Formula & Symmetry & System & Method & Remark & Total energy with respect to the Cm configuration with 29% unlike-atom pairs [meV per atom] \\
\hline
Sc2InGaO6 & P1 & P1 order with 57% unlike pairs & vdW-DF-cx & doubtful: it includes the strain energy of another functional's geometry & -5.141 \\